Simulation summary

binary-encounter-Bethe (BEB) theory on Hartree-Fock orbitals with an ωB97M-V threshold predicts that gaseous GaH2(OSiMe3) (name: dihydrido(trimethylsiloxo)gallium) (remark: not checked against measurements) has a Maxwellian EII rate coefficient at kT_e = 2 eV of 3.4e-16 m³/s, a Maxwellian EII rate coefficient at kT_e = 3 eV of 2.9e-15 m³/s, a Maxwellian EII rate coefficient at kT_e = 5 eV of 2e-14 m³/s and a Maxwellian EII rate coefficient at kT_e = 10 eV of 1.1e-13 m³/s.
r2SCAN+rVV10 predicts that the reaction P=O + NH3 → P(NH2)-OH of one molecule with one P=O bond in borophosphosilicate glass with three B and two P to 14 Si (modelled as Si28B6P4O75) (at the bond with the lowest transition state found) (remark: barely checked against measurements; the glass is a bond-switching model; probably about 0.2 eV too low, to judge by coupled cluster on molecules) has a ΔE‡ relative to the molecule's lowest minimum beside the bond of 1.49 eV.